formula	system	theory	remark	bond dissociation energy (BDE) at 0 K [eV]
gas-phase dissociation Sn(OH)(iPr-amd) → Sn(OH) + iPr-amd	iPr-amd: N,N'-diisopropylacetamidinato	B2GP-PLYP-D3(BJ)//ωB97X-D3(BJ)	not checked against measurements	3.78
gas-phase dissociation LaCl2(OSiMe3) → LaCl2 + OSiMe3	-	r²SCAN-D4//ωB97X-D3(BJ)	not checked against measurements	5.51
gas-phase dissociation LaPhCl2 → LaCl2 + Ph	-	r²SCAN-D4//ωB97X-D3(BJ)	not checked against measurements	3.13